{"compound": "ScIn3O6", "space_group": "R3", "system": "-1% strain applied along the [11-20] axis", "method": "DFT-LDA", "average electron effective mass [m_e]": 0.28}
{"compound": "BiSc2AlO6", "space_group": "R3", "system": "keeping the BiFe2AlO6 lattice", "method": "GGA-PBE", "average electron effective mass [m_e]": 0.86}
{"compound": "Pb3Sn2Se2Te3", "space_group": "I4mm", "system": "-3% strain applied along the [110] axis", "method": "r²SCAN", "average electron effective mass [m_e]": 0.17}
{"compound": "SnSSe", "system": "sheet, -1.6% biaxial strain in its plane", "method": "r2SCAN+rVV10", "remark": "doubtful: the differences between the cells may be largely numerical noise or rounding", "average electron effective mass [m_e]": 0.33}
{"compound": "Pb3Ge5S3Se5", "system": "isolated sheet, keeping the Sn3Ge5S3Se5 lattice", "method": "r2SCAN+rVV10", "average electron effective mass [m_e]": 0.48}
{"compound": "β-TaNO", "space_group": "P21/c", "method": "GGA-PBEsol", "average electron effective mass [m_e]": 0.79}
{"compound": "Cs2Pb2Cl3Br3", "space_group": "P-4m2", "system": "at 2 GPa", "method": "PBE+D3(BJ)", "average electron effective mass [m_e]": 0.20}
{"compound": "TaSbO5", "space_group": "I4mm", "method": "GGA-PBE", "average electron effective mass [m_e]": 0.90}
{"compound": "ordered Hf0.25Zr0.75Se2", "space_group": "Amm2", "method": "GGA-PBEsol", "remark": "doubtful: the gap is so narrow that the bands may be inverted", "average electron effective mass [m_e]": 0.52}
{"compound": "In5ScN6", "space_group": "P31m", "method": "GGA-PBEsol", "average electron effective mass [m_e]": 0.13}
{"compound": "TiSi2O6", "space_group": "C2", "method": "GGA-PBEsol", "remark": "doubtful", "average electron effective mass [m_e]": 5.67}
{"compound": "RbPbI2Br", "space_group": "P4/mmm", "system": "under 1 GPa pressure", "method": "SCAN", "average electron effective mass [m_e]": 0.15}
{"compound": "Sn2S3O12", "space_group": "R-3", "method": "rev-vdW-DF2", "average electron effective mass [m_e]": 1.68}
{"compound": "NaFeO2", "space_group": "C2/m", "method": "PBEsol+U", "remark": "doubtful", "average electron effective mass [m_e]": 1.68}
{"compound": "SiCO4", "space_group": "Cmmm", "method": "SCAN", "average electron effective mass [m_e]": 0.55}
{"compound": "Cs4HgP2", "space_group": "R-3m", "method": "GGA-PBEsol", "average electron effective mass [m_e]": 0.30}
{"compound": "MgHfO3", "space_group": "C2/m", "method": "revPBE", "average electron effective mass [m_e]": 0.43}
{"compound": "SnCdHgSe3", "space_group": "P3m1", "method": "r²SCAN", "average electron effective mass [m_e]": 0.16}
{"compound": "CaMg2AsBi", "space_group": "P3m1", "method": "DFT-LDA", "average electron effective mass [m_e]": 0.09}
{"compound": "K2ZrO3", "space_group": "Pnma", "method": "r²SCAN", "average electron effective mass [m_e]": 0.54}
{"compound": "KInPI", "space_group": "R3m", "method": "optB88-vdW", "remark": "doubtful", "average electron effective mass [m_e]": 0.13}
{"compound": "MgCdZn8O10", "space_group": "P3m1", "system": "+2% uniaxial strain along [1-100]", "method": "GGA-PBEsol", "remark": "doubtful: the gap is so narrow that the bands may be inverted", "average electron effective mass [m_e]": 0.15}
{"compound": "InCl3", "system": "isolated sheet", "method": "GGA-PBE", "average electron effective mass [m_e]": 0.77}
{"compound": "InS", "system": "isolated sheet", "method": "GGA-PBE", "average electron effective mass [m_e]": 0.24}